{"compound": "3C-carborundum", "space_group": "F-43m, cubic", "system": "gallium-for-silicon substitution (GaSi), best-case growth conditions for incorporation, μ_Ga = 0 eV and μ_Si = -0.59 eV with the elemental standard states as zero", "method": "r2SCAN with HSE06 band edges", "remark": "not checked against measurements", "ΔEf(q = -1) with the Fermi energy at the VBM [eV]": 2.85, "midgap formation energy [eV]": 1.73}
{"compound": "zinc-blende AlAs", "space_group": "F-43m", "system": "Be on Al's site, charge -1, Td symmetry, local vibrational mode: the only one, 3-fold degenerate", "method": "HSE06 at r2SCAN's lattice", "harmonic vibrational frequency (64-site supercell, single k-point) [cm⁻¹]": 471}
{"compound": "Ga-doped polar orthorhombic Hf0.5Zr0.5O2 (Pca2₁) with Ga on 6.25% of cation sites and charge-compensating vacancies on 1.56% of O sites", "system": "εxx = εyy = +3% referred to the polar phase's (111) plane, this phase's own lowest-energy orientation, one SQS realization, Hf15Zr15Ga2O63", "method": "DFT (PBEsol)", "remark": "not checked against measurements; the best-oriented polar phase is strongly distorted", "calculated band gap Eg (counting any defect levels) [eV]": 3.61}
{"compound": "C2H5(ads) on CoAl(110), mixed Al–Co termination", "system": "lateral cell area: 0.91 nm²", "method": "RPBE//rev-vdW-DF2", "remark": "not checked against measurements; a forced packing, past saturation", "average formation energy per adsorbate with respect to CH4 and H2 gases, 9.9 adsorbates/nm² [eV]": 3.20, "average formation energy per adsorbate with respect to CH4 and H2 gases, 11.0 adsorbates/nm² [eV]": 3.62}
{"compound": "reaction Ru(cymene)* → Ru(cyclo[C(C(CH3)2)CHCHC(CH3)CHCH])* + H* on Ru(0001)", "system": "cymene: p-cymene", "method": "harmonic transition-state theory on RPBE//rev-vdW-DF2", "log10 of the forward rate constant in s⁻¹ at 200 °C": 0.5, "log10 of the forward rate constant in s⁻¹ at 300 °C": 2.8, "log10 of the forward rate constant in s⁻¹ at 400 °C": 4.4, "log10(k_rev/s⁻¹) at 300 °C, per site at unit coverages": 7.7}
{"compound": "In2RhLi", "space_group": "Fm-3m, cubic", "system": "(001) single crystal, in-plane transport perpendicular to [110], fully diffuse surface scattering (p = 0)", "method": "r2SCAN + a Boltzmann size-effect model", "remark": "not checked against measurements; its bulk resistivity comes from a calculation that missed its lab check", "resistivity at 295 K for a film thickness of 5 nm [μΩ-cm]": 18.7, "resistivity at 295 K for a film thickness of 10 nm [μΩ-cm]": 13.9, "resistivity at 295 K for a film thickness of 20 nm [μΩ-cm]": 11.2}
{"compound": "aqueous-phase deprotonation [Co(H2O)6]³⁺ → [Co(OH)(H2O)5]²⁺ + H⁺", "method": "r2SCAN-D4/SMD//B3LYP-D4 with 12 explicit outer waters", "remark": "the same calculation in ωB97M-V/SMD missed its lab check; the method's mean absolute error on like measurements is 2.6 log units", "pK_a at 25 °C": -1.1}
{"compound": "methylated amorphous SiO2 with 2.8 Si-CH3/nm² and 1.4 OH/nm² (model of SiOCH)", "system": "NH3 adsorbed on a full inhibitor layer of (dimethylamino)trimethylsilane (bound by SiMe3(NMe2) + H* → SiC3H9* + C2H7N; 0.7 per nm²), slab cell with a surface area of 1.45 nm²", "method": "transition-state theory on HSE06-D3(BJ)//r2SCAN+rVV10", "remark": "r2SCAN+rVV10 missed its lab check on layers' densities and losses; one patch of a glass that a learned potential made; the slab may have a lower form", "Arrhenius E_des for intact molecular desorption at 250 °C [eV]": 0.25, "base-10 logarithm of the rate constant for desorption of the intact molecule in s⁻¹ at 150 °C": 11.0, "base-10 logarithm of the rate constant for desorption of the intact molecule in s⁻¹ at 250 °C": 11.6, "base-10 logarithm of the rate constant for desorption of the intact molecule in s⁻¹ at 350 °C": 12.0, "base-10 logarithm of the rate constant for desorption of the intact molecule in s⁻¹ at 450 °C": 12.2}